PBE+D3(BJ) run on silver(I) fluorosulfate (C2/m, No. 12), two-dimensional structure, 1 layer finished: valence band maximum below the vacuum level = 6.79 eV
DFT-PBEsol run on MgCdAlGa3O8 (R3m) (remark: doubtful) finished: harmonic average of the effective mass of holes over crystal directions = 1.116 m₀